Calculated properties

In₃Al₃P₂N₃Sb (space group Pmm2) ((100) in-plane biaxial strain of -0.5%) was studied in AM05, where its density of states within about 0.4 eV of the Fermi energy equals 0.248 states/eV per atom.
Sn₇Si₂C₃ (space group P3m1) (under an applied pressure of 4 GPa) was studied in PBEsol, where its density of states within about 0.4 eV of the Fermi energy equals 0.388 states/eV per atom.
Within HSE12s, Y8C2BiPb3 (space group Amm2) (+1.6% biaxial strain in the (001) plane, other dimensions held) is found to have a density of states within about 0.4 eV of the Fermi energy of 0.399 states/eV per atom.
Ta₂TiHfSi₈ (space group P2) (+6.75% shear deformation between [001] and [010]) was studied in WC, where its density of states within about 0.4 eV of the Fermi energy equals 0.276 states/eV per atom.
CrNi2Al3 (space group P4/mmm) (-2% biaxial strain in the (001) plane) was studied in r²SCAN (remark: not the ground state), where its density of states within about 0.4 eV of the Fermi energy equals 0.502 states/eV per atom, its maximum site-projected spin moment equals 2.770 μ_B, its energy difference ΔE with respect to the unstrained lattice equals 5.296 meV per atom and its average in-plane normal stress (+ tensile, − compressive) equals -3.610 GPa.
Pt₃Mn (space group P4/mmm) was studied in r²SCAN, where its density of states within about 0.4 eV of the Fermi energy equals 0.834 states/eV per atom and its maximum site-projected spin moment equals 3.924 μ_B. In experiments on Pt3Mn (Pm-3m), the ordered moment is 3.6 μB (for Mn).
IrCo₅Ti₆ (space group Immm) was studied in HSE06, where its density of states within about 0.4 eV of the Fermi energy equals 0.384 states/eV per atom, its near-EF spin polarization equals 58.24 % and its maximum site-projected spin moment equals 1.811 μ_B.
HfY₅N₆ (space group C2/m) was studied in HSE12s, where its density of states within about 0.4 eV of the Fermi energy equals 0.110 states/eV per atom.
Within r²SCAN, IrRhMnHf (space group P4̄2m) is found to have a density of states within about 0.4 eV of the Fermi energy of 0.276 states/eV per atom, a near-EF spin polarization of 2.85 % and a maximum site-projected spin moment of 4.065 μ_B.
Within r²SCAN, Ge3Sn8C (space group P3m1) (+3% biaxial strain in the (0001) plane, other dimensions held) is found to have a density of states within about 0.4 eV of the Fermi energy of 0.155 states/eV per atom, an energy difference ΔE with respect to the unstrained lattice of 17.31 meV per atom and an average in-plane normal stress (+ tensile, − compressive) of 3.121 GPa.
RhIrSrO₆ (space group P3̄1c) was studied in r²SCAN, where its density of states within about 0.4 eV of the Fermi energy equals 0.532 states/eV per atom, its near-EF spin polarization equals 24.32 %, its maximum site-projected spin moment equals 1.001 μ_B and its configurational energy (P312 ordering taken as zero) equals -0.044 meV per atom.
Cu4In3Bi (space group Pmm2) was studied in MVS, where its density of states within about 0.4 eV of the Fermi energy equals 0.351 states/eV per atom.